First-principles data

Calculations on tetragonal Pb2BeSTe2 [I4/mmm] with PBEsol yield a directionally averaged hole effective mass (harmonic mean) of 0.384 m₀.

Calculations on CdSnZn2O4 [Pmm2] with r2SCAN (remark: doubtful) yield a directionally averaged hole effective mass (harmonic mean) of 4.798 m₀.